Computed values

When a nearest-neighbor Ti_Hf–Li_i pair in monoclinic HfO2 (net spin 0 μB at charge +1 and 1 μB at charge 0) is calculated with HISS (remark: such values missed their lab check), the emission width at 0 K (electron capture at charge +1) is 0.59 eV.
When a nearest-neighbor B_Si–Pt_Si pair in diamond cubic Si (Fd-3m) (net spin 1 μB at charge 0 and 0 μB at charge -1) is calculated with DD-r²SCAN + one-dimensional multiphonon theory with HSE06 coupling (remark: from an extrapolated curve; other routes probably dominate; such values missed their lab check badly, and real capture can be far faster), the direct multiphonon capture cross-section at 300 K (electron capture at charge 0) is 5.8e-19 cm².
We ran HSE06 ΔSCF on r²SCAN geometries on an In atom (neighbours O at 2.15, 2.19, 2.19, 2.24 and 2.38 Å; H at 1.85 Å; nearest metal Ga at 3.10 Å; 1.85 Å from the defect) at an O vacancy holding one H (charge -1; as H on metal; the missing O was bonded to 1 In and 2 Zn; nearest metals Zn at 1.6 Å, Zn at 1.8 Å, In at 1.8 Å, Zn at 2.8 Å and In at 2.9 Å) in amorphous In-Ga-Zn oxide (In:Ga:Zn = 1:1:4) (remark: not checked against measurements; a learned potential made the glass; metals trap two of the electrons, and in HSE06 such forms are almost never as stable as charge +1; without the cell's charged background, about 0.2 eV higher per unit of positive charge) and found that its core-level In 3d binding-energy shift (relative to its element's mean in the defect-free film) is -0.13 eV.
When a Ga atom (neighbours O at 1.82, 1.84 and 1.96 Å; nearest metal Zn at 2.72 Å; 1.62 Å from the defect) with the most spin in its sphere at an O vacancy with one H 2.3 Å away (charge 0; as H on metal; the missing O was bonded to 1 Ga and 2 Zn; the metals nearest to the vacant site are Ga at 1.6 Å, Zn at 2.0 Å, Zn at 2.7 Å, Ga at 3.0 Å and Ga at 3.7 Å) in amorphous InGaZnO4 of low density (5.53 g/cm³) is calculated with LAK on r²SCAN geometries (remark: a learned potential made the glass; the structure isn't a minimum in HSE06; it may ionize in a larger cell; this form is never the stable one in HSE06), the net s spin on the atom (in its PAW sphere) is 0.130 electrons, the net p spin on the atom (in its PAW sphere) is 0.111 electrons and the net d spin on the atom (in its PAW sphere) is 0.002 electrons.
When the reaction O-H* + WF6 → O-WF5* + HF (first ligand exchange) on α-cristobalite SiO2(101) with 2.4 OSiMe3 and 2.4 OH per nm² (1.63 nm² cell) is calculated with transition-state theory on r²SCAN+rVV10 (remark: this method missed its lab check on barriers), the log10 of the rate constant of crossing the barrier in s⁻¹ (from the adsorbed state, 300 °C) is 3.6 and the log10 of the rate constant of crossing the barrier in s⁻¹ (from the adsorbed state, 400 °C) is 4.8.
We ran TASK on r²SCAN geometries on InGaZnO4 (space group R3m) with 1% F substitution on the O sublattice (4.9×10²⁰ cm⁻³) (crystal with Ga and Zn in separate layers, periodic array of neutral dopants, site beside 1 Ga and 3 Zn, at the undoped r2SCAN lattice, site symmetry 3m, no spin-orbit coupling) (remark: the same calculation in HSE06 missed its lab check; another form is close in energy, and other methods may prefer it) and found that its calculated change in the band gap (undoped host with as many electrons in jellium) is -0.011 eV, its rise of the absorption edge (undoped host with as many electrons in jellium) is 0.714 eV, its optical effective mass (undoped host with as many electrons in jellium) is 0.367 m_e and its unscreened plasma energy (undoped host with as many electrons in jellium) is 1.36 eV.
We ran HSE06 hybrid DFT on Sb substituting for Se in free-standing monolayer GaSe (remark: not checked against measurements) and found that its formation energy when neutral (from solid Sb and solid Se) is 2.38 eV.
We ran rev-vdW-DF2 on atomic Co adsorbed on Al/Co-terminated CoAl(110) precovered with 6.6 Cl per nm² (0.91 nm² cell) and found that its shortest bond from adsorbate Co to surface Al is 2.30 Å and its shortest bond from adsorbate Co to surface Co is 2.57 Å.
We ran harmonic transition-state theory on optB88-vdW//rev-vdW-DF2 on the reaction NH3* → NH2* + H* on Ir(211) precovered with 1.6 hfac per nm² (1.82 nm² cell, hfac: hexafluoroacetylacetonate) (remark: the same calculation in rev-vdW-DF2 missed its lab check on clean surfaces' barriers) and found that its log10 of the forward rate constant in s⁻¹ (200 °C) is 1.7, its log10 of the forward rate constant in s⁻¹ (300 °C) is 3.7, its log10 of the forward rate constant in s⁻¹ (400 °C) is 5.1 and its log10 of the backward rate constant in s⁻¹ (300 °C, per site at unit coverages) is 0.7.
We ran DFT-LDA on monoclinic (P21/c) HfO2 with Al on 6.25% of the cation sites and Mo on 3.12% of the cation sites (stress-free, one quasi-random Hf29Al2MoO64 cell) (remark: not checked against measurements) and found that its mean optical permittivity is 5.08.
When cobalt substituted for titanium at the (113) twin boundary in C54-structured TiSi2 (substituting on the most open Ti site, one solute atom per 0.72 nm², with a the shortest axis and c the longest) is calculated with r2SCAN meta-GGA (remark: not checked against measurements), the segregation energy from a substitutional site in bulk TiSi2 (negative if bound) is -0.93 eV.
We ran LAK on r²SCAN geometries on an O atom (bonded to 3 Ga; 2.70 Å from the defect) at interstitial H (charge -1; as a hydroxyl; nearest metals Ga at 2.5 Å, Ga at 2.5 Å, Ga at 2.7 Å, Ga at 2.9 Å and Zn at 2.9 Å) in amorphous In-Ga-Zn-O (In:Ga:Zn = 1:4:1) (remark: such values missed their lab check; a learned potential made the glass; metals trap two of the electrons, and in HSE06 such forms are almost never as stable as charge +1; includes a lasting rearrangement of the glass) and found that its quadrupole coupling C_Q of ¹⁷O is 3.91 MHz.